Computed values

formula  case  method  Ir-Ir bond length (min) [Å]  longest Ir–Ir bond length [Å]  Ir–N bond length to the adsorbate [Å]
0.25 ML O(fcc)/Ir(111)-(2×2)  surface Ir atom (bonded to 9 Ir, and to N of the adsorbate; 1.0 Å below the adsorbate-free surface's top heavy atom) beside intact adsorbed NO, coverage 0.98 per nm²  r²SCAN+rVV10  2.75  2.87  1.76